compound & case & functional & result \\
\hline
P42/nmc tetragonal Hf$_{0.5}$Zr$_{0.5}$O$_{2}$, Ca on 3.12% of cation sites, compensating O vacancies on 1.56% of O sites & film constrained in plane to the (001) net of the polar phase, biaxially strained by -2%, own lowest-energy orientation, alloy modeled by one Zr$_{16}$Hf$_{15}$CaO$_{63}$ SQS & r²SCAN+rVV10 & mean Bader charge of Ca 1.58 e; mean Bader charge of Hf 2.73 e; mean Bader charge of Zr 2.69 e; mean Bader charge of O -1.36 e \\
Ca-substituted polar orthorhombic HfO$_{2}$ with Ca on 3.12% of cation sites and 1.56% of the O sites vacant to compensate it & (001) growth plane, -1% biaxial strain, disorder represented by a single quasi-random Hf$_{31}$CaO$_{63}$ supercell & r²SCAN+rVV10 & mean Bader charge of Ca 1.57 e; mean Bader charge of Hf 2.73 e; mean Bader charge of O -1.37 e \\
Ca-substituted m-phase ZrO$_{2}$ (P21/c) with a Ca cation fraction of 3.12% and a compensating O-vacancy fraction of 1.56% & film constrained in plane to the (001) net of the polar phase, biaxially strained by -2%, own lowest-energy orientation, alloy modeled by one Zr$_{31}$CaO$_{63}$ SQS & r²SCAN+rVV10 & mean Bader charge of Ca 1.57 e; mean Bader charge of Zr 2.67 e; mean Bader charge of O -1.34 e \\